DFT results

We ran r²SCAN on the (001) surface plane of BiScSe3 (space group Pnma) and found that its VBM depth below vacuum is 5.70 eV.
We ran r²SCAN on the (110) surface plane of TaMo2O6 (space group P42/mnm) and found that its VBM depth below vacuum is 5.30 eV.
When the (001) surface plane of LiMn3O6 (space group I41/amd) is calculated with r²SCAN, the VBM depth below vacuum is 6.09 eV.
When the (131) surface plane of Sc2SeS2 (space group C2/m) is calculated with r²SCAN, the VBM depth below vacuum is 5.78 eV.
We ran r²SCAN on the (131) surface plane of Mg6Se5S (space group C2/m) and found that its VBM depth below vacuum is 5.59 eV.
We ran r²SCAN+rVV10 on the (100) surface plane of pyrite-type GeN2 and found that its VBM depth below vacuum is 5.21 eV.
When the (11-2) surface plane of YNiO3 (space group Pnma) is calculated with r²SCAN, the VBM depth below vacuum is 5.98 eV.
We ran r²SCAN+rVV10 on the (112) surface of KSCN (space group Pbcm) and found that its VBM depth below vacuum is 5.58 eV.
We ran r²SCAN on the (301) surface plane of rutile GeO2 (space group P42/mnm) and found that its VBM depth below vacuum is 7.86 eV.
We ran r²SCAN on the (010) surface plane of wurtz-kesterite Li2ZnSnSe4 and found that its VBM depth below vacuum is 6.22 eV.
We ran r²SCAN+rVV10 on the (100) surface plane of InGaAlSb3 (space group Imm2) and found that its VBM depth below vacuum is 4.79 eV.
When the (110) surface plane of Pb2SnO4 (space group P42/mbc) is calculated with r²SCAN+rVV10, the VBM depth below vacuum is 5.02 eV.
When the (010) surface plane of InBr (space group Cmcm) is calculated with r²SCAN+rVV10, the VBM depth below vacuum is 4.42 eV.
We ran r²SCAN on the (110) surface plane of MgInGaO4 (space group P4122) and found that its VBM depth below vacuum is 6.27 eV.
When the (001) surface plane of Tl2CrO4 (space group Pnma) (no spin) is calculated with r²SCAN+rVV10, the VBM depth below vacuum is 5.87 eV.
We ran r²SCAN+U+rVV10 on the (100) surface plane of Sr2CuF6 (space group Cmce) and found that its VBM depth below vacuum is 7.95 eV.